Calculated properties

* HO$_2$ bound to hydroxylated α-Al$_2$O$_3$(0001), areal density of bridging OH 15.3/nm², undissociated, 0.73 molecules/nm²: rev-vdW-DF2//r2SCAN+rVV10 (remark: not checked against measurements) adsorption energy E$_{ads}$ (negative = exothermic) -0.97 eV
* NMe3 adsorbed on dried amorphous SiO2, with strained, exposed Si and 1.4 free OH per nm², coverage 0.69 per nm², intact: HSE06-D3//r2SCAN+rVV10 (remark: the same calculation in r2SCAN+rVV10 missed its lab check; one small patch, and a learned potential made the glass; the surface is metastable, as it has a lower form) adsorption energy E$_{ads}$ (negative = exothermic) -1.78 eV
* Pt(MeCp)Me3 adsorbed on Ge(100)-(2×1), with one H on each dimer atom, coverage 0.78 per nm², intact: ωB97M-V//r2SCAN+rVV10 (remark: not checked against measurements) adsorption energy E$_{ads}$ (negative = exothermic) -0.67 eV
* CO adsorbed on Al-terminated θ-CuAl2(001) precovered with 10.9 O per nm², 1.46 nm² cell: optB88-vdW//rev-vdW-DF2 (remark: the same calculation in rev-vdW-DF2 missed its lab check on clean surfaces; the surface itself rearranges; the layer rearranges into a higher form than its reference, and a lower one may exist; an adsorbed state may be short-lived; the layer has a lower arrangement that the search missed; may include a further rebuilding of the surface) E$_{ads}$ (negative if bound) -1.25 eV, coverage-induced change in adsorption energy from the clean surface (positive if weaker) -0.38 eV
* atomic Cl adsorbed on Si-terminated tetragonal MoSi2(112) precovered with 3.2 Cl per nm², surface cell area 1.24 nm²: r2SCAN+rVV10//rev-vdW-DF2 (remark: the same calculation in rev-vdW-DF2 missed its lab check on clean surfaces) E$_{ads}$ (negative if bound) -3.53 eV, coverage-induced change in adsorption energy from the clean surface (positive if weaker) 0.35 eV
* acetylacetone in its enol form on bare Ru(0001), undissociated, 0.99 molecules/nm²: vdW-DF2 (remark: the same calculation in r2SCAN+rVV10 missed its lab check) adsorption energy E$_{ads}$ (negative = exothermic) -0.72 eV
* TiF$_3$ on the Si-terminated (111) surface of C54-phase TiSi$_2$: rev-vdW-DF2 (remark: this method missed its lab check) E$_{ads}$ (negative if bound) -1.77 eV, formation energy w.r.t. Ti(s) + HF(g) + H$_2$(g) -4.97 eV
* EtOH adsorbed on bare wurtzite ZnO(10-10), undissociated, 0.75 molecules/nm²: r2SCAN+rVV10 adsorption energy E$_{ads}$ (negative = exothermic) -1.57 eV
* SiH2(NMe2)2 adsorbed on Si(100)-(2×1), with one Cl on each dimer atom, undissociated, 0.85 molecules/nm²: ωB97M-V//r2SCAN+rVV10 (remark: not checked against measurements) adsorption energy E$_{ads}$ (negative = exothermic) -0.48 eV
* C2H2 adsorbed on Al/Ni-terminated NiAl(110): RPBE//rev-vdW-DF2 (remark: the same calculation in rev-vdW-DF2 missed its lab check) E$_{ads}$ (negative if bound) -1.46 eV, E$_{form}$ using CH$_4$ gas and H$_2$ gas as references 3.07 eV
* HCOOH on Ir(211): rev-vdW-DF2 (remark: this method missed its lab check) E$_{ads}$ (negative if bound) -1.11 eV, formation energy (gas-phase references: H$_2$O, CH$_4$, H$_2$) 0.85 eV
* hexafluoroacetylacetone (enol) adsorbed on bare monoclinic ZrO2(-111), coverage 0.75 per nm², intact: ωB97M-V//r2SCAN+rVV10 (remark: not checked against measurements; at best metastable, as a reacted form is lower in r2SCAN+rVV10) adsorption energy E$_{ads}$ (negative = exothermic) -2.74 eV
* benzotriazole adsorbed on bare monoclinic WO3(001), undissociated, 0.92 molecules/nm²: r2SCAN+rVV10 adsorption energy E$_{ads}$ (negative = exothermic) -1.52 eV
* PH$_3$ on GaN(0001) with 75% of top Ga sites capped by NH$_2$ and 25% by NH$_3$, undissociated, 0.95 molecules/nm²: HSE06-D3//r2SCAN+rVV10 (remark: not checked against measurements; the slab has an unscreened polarization field) adsorption energy E$_{ads}$ (negative = exothermic) -0.26 eV
* Al(CH$_3$)$_3$ adsorbed on an aluminum-terminated RuAl(100) slab precovered with 16.7 fluorine atoms per nm², surface cell area 1.07 nm²: RPBE//rev-vdW-DF2 (remark: the same calculation in rev-vdW-DF2 missed its lab check on clean surfaces; the surface itself rearranges; an adsorbed state may be short-lived) E$_{ads}$ (negative if bound) 0.20 eV
* adsorbed HI on Mo(110) with preadsorbed I at 6.2 atoms/nm², surface cell area 1.12 nm²: RPBE//rev-vdW-DF2 (remark: the same calculation in rev-vdW-DF2 missed its lab check on clean surfaces) E$_{ads}$ (negative if bound) 0.63 eV
* CO adsorbed on bare β-Mo2N(001), coverage 0.69 per nm², intact: RPBE (remark: the same calculation in r2SCAN+rVV10 missed its lab check; the surface is metastable, as it has a lower form) adsorption energy E$_{ads}$ (negative = exothermic) -1.29 eV
* HfCp2Me2 adsorbed on hydroxylated monoclinic HfO2(-111), with 2.3 terminal OH and 2.3 bridging OH per nm², undissociated, 0.76 molecules/nm²: rev-vdW-DF2//r2SCAN+rVV10 (remark: not checked against measurements) adsorption energy E$_{ads}$ (negative = exothermic) -0.92 eV
* adsorption structure of CO$_2$ on unterminated cubic TaN(100), distorted, undissociated, 0.65 molecules/nm²: rev-vdW-DF2 (remark: the same calculation in r2SCAN+rVV10 missed its lab check; the thin slab distorts; the surface is metastable, as it has a lower form; a bond of the surface opens) adsorption energy E$_{ads}$ (negative = exothermic) -1.79 eV
* H2S adsorbed on β-Si3N4(10-10) with 4.5 NH2 and 4.5 NH per nm², coverage 0.76 per nm², intact: rev-vdW-DF2//r2SCAN+rVV10 (remark: not checked against measurements) adsorption energy E$_{ads}$ (negative = exothermic) -0.44 eV
* N$_2$ adsorbate on Al$_3$Ti(110), Al-terminated: optB88-vdW//rev-vdW-DF2 (remark: the same calculation in rev-vdW-DF2 missed its lab check) E$_{ads}$ (negative if bound) -0.79 eV, E$_{form}$ using NH$_3$ gas and H$_2$ gas as references 0.75 eV
* adsorbed SiCl$_2$ on the Ni-terminated (100) surface of δ-Ni$_2$Si (axis convention b < a < c): RPBE//rev-vdW-DF2 (remark: the same calculation in rev-vdW-DF2 missed its lab check) E$_{ads}$ (negative if bound) -1.88 eV, formation energy (gas-phase references: HCl, SiH$_4$, H$_2$) -1.96 eV
* CH$_4$ on hydroxylated anatase TiO$_2$(001) with 4.7 terminal OH per nm², undissociated, 0.78 molecules/nm²: HSE06-D3//r2SCAN+rVV10 (remark: not checked against measurements; the real surface's reconstruction is left out) adsorption energy E$_{ads}$ (negative = exothermic) -0.21 eV
* CO adsorbed on bare InP(110), coverage 0.68 per nm², intact: r2SCAN+rVV10 (remark: this method missed its lab check) adsorption energy E$_{ads}$ (negative = exothermic) -0.40 eV
* Al(hfac)(CH3)2 adsorbed on Rh(211), hfac: hexafluoroacetylacetonate: RPBE//rev-vdW-DF2 (remark: the same calculation in rev-vdW-DF2 missed its lab check; some starts fell apart, so it may be short-lived) E$_{ads}$ (negative if bound) -0.08 eV, formation energy relative to Al(s), CH$_4$(g), H$_2$O(g), HF(g) and H$_2$(g) 10.97 eV
* SiMe3Cl adsorbed on hydroxylated rutile SnO2(110), with 4.7 terminal OH and 4.7 bridging OH per nm², undissociated, 0.78 molecules/nm²: ωB97M-V//r2SCAN+rVV10 (remark: not checked against measurements; depends on the slab's thickness) adsorption energy E$_{ads}$ (negative = exothermic) -0.50 eV
* N2H4 adsorbed on 4H-SiC(0001), with one OH on each top Si atom, coverage 1.02 per nm², intact: r2SCAN+rVV10 (remark: not checked against measurements; an idealized termination) adsorption energy E$_{ads}$ (negative = exothermic) -0.61 eV
* atomic O adsorbed on GaAs(100)-(2×2), ending in As dimers with one H each, adsorbate surface density 0.78 × 10¹⁸ m⁻²: r2SCAN+rVV10 (remark: not checked against measurements; at best metastable, as a reacted form is lower in r2SCAN+rVV10; a bond of the surface opens) adsorption energy E$_{ads}$ (negative = exothermic) -4.82 eV, adsorption energy relative to ½ O$_2$ -1.99 eV
* CH3C(CH3)O adsorbed on Cu(111): RPBE//rev-vdW-DF2 (remark: the same calculation in rev-vdW-DF2 missed its lab check) E$_{ads}$ (negative if bound) 0.22 eV, formation energy (gas-phase references: CH$_4$, H$_2$O, H$_2$) 3.40 eV
* SiH$_2$I$_2$/CoSi$_2$(111) (Si-terminated, Si precoverage 16.1 nm⁻²), surface cell area 1.12 nm²: r2SCAN+rVV10//rev-vdW-DF2 (remark: the same calculation in rev-vdW-DF2 missed its lab check on clean surfaces) E$_{ads}$ (negative if bound) -0.52 eV, coverage-induced change in adsorption energy from the clean surface (positive if weaker) 0.01 eV
* atomic O adsorbed on fluorinated rutile GeO2(110), with 5.6 terminal F and 5.6 bridging F per nm², adsorbate surface density 0.93 × 10¹⁸ m⁻²: rev-vdW-DF2//r2SCAN+rVV10 (remark: not checked against measurements; depends on the slab's thickness) adsorption energy E$_{ads}$ (negative = exothermic) -0.63 eV, adsorption energy relative to ½ O$_2$ 2.45 eV